First-principles data

Formula & Symmetry & Case & Functional & Remark & Smallest-magnitude principal value of the ¹H hyperfine tensor [MHz] & ¹H A-tensor principal component of second-largest magnitude [MHz] & Strongest principal component of the ¹H hyperfine interaction [MHz] \\
\hline
cubic GaAs & - & interstitial H complexed with the As vacancy, charge +1, spin 1/2, about Cs symmetry, nucleus: H with 1 Ga at 1.60 Å, part of the defect, 2.79 Å from the atom with the most spin & hybrid DFT (HSE06) & this charge is never the stable one & 13.6 & 14.6 & 30.3 \\
alpha-Al2O3 & R-3c & vacancy of Al next to interstitial H, charge 0, spin 1, about C1 symmetry, nucleus: H with 1 O at 0.98 Å, part of the defect, 3.22 Å from the atom with the most spin & hybrid DFT (HSE06) & the ground state is unsure & -2.06 & -3.83 & 5.17 \\